formula; space group; system; theory; result
lithium indium oxide; I41/amd; substitutional Zn impurity at the Li site, substituted fraction x = 1/8; DFT (PBEsol); substitution energy 2.47 eV
GeBiSbTe4; R3m; free-standing 2D crystal, 1-layer slab; rev-vdW-DF2; mean electron mass 0.10 m_e